Formula, Case, Functional, Remark, Result
reaction IrCp(CO)2(g) + 23/4 O2(g) → Ir(s) + 5 CO2(g) + 2 CO(g) + H2(g) + 3/2 H2O(g), -, ωB97M-V with measured sublimation enthalpies, this method missed its lab check, ΔH_298K for the reaction -24.21 eV
Ru(0001) (clean surface), "reaction HfCp(NMe2)3 → Hf(C5H5)(NMe2)2* + NMe2* (HfCp(NMe2)3 = (cyclopentadienyl)tris(dimethylamido)hafnium) at a full inhibitor layer of pivalic acid (bound by tBuCOOH → C5H9O2* + ½ H2; 3.8 per nm²), less one molecule per cell,, 10 Pa gas pressure, 1.57 nm² cell", transition-state theory on rev-vdW-DF2//r2SCAN+rVV10, "not checked against measurements; the inhibitors move aside, over an unknown barrier; the product can fall back, so it assumes a further step that takes 1 s; with estimated vibrations", "log10 of the net rate per site in s⁻¹ at 150 °C, for this reaction in the absence of competing ones -25.6; log10 of the net rate per site in s⁻¹ at 250 °C, for this reaction in the absence of competing ones -24.6; log10 of the net rate per site in s⁻¹ at 350 °C, for this reaction in the absence of competing ones -23.9"